Computed values

Formula  Space group  Method  Remark  E_form [eV per atom]
Ta3TiC2Si2  P3m1  rev-vdW-DF2  doubtful: it includes the strain energy of another functional's geometry  -0.7
UNCl  P4/nmm  r2SCAN  -  -2.0
Ag3POTe3  Cm  MACE-MPA-0 (machine-learned potential)  -  -0.3
Ca2Ag  I4/mcm  BLYP  doubtful: it includes the strain energy of another functional's geometry  -0.4
Y4LuP5  I4/m  PET-OMat-S (machine-learned potential)  -  -1.6
ZrGaAl2  P4/mmm  r²SCAN+rVV10  doubtful: it includes the strain energy of another functional's geometry  -0.5
Pd4AuIn  C2/m  LDA  doubtful: it includes the strain energy of another functional's geometry  -0.3
VRuFe2  P4/mmm  PBEsol  -  -0.1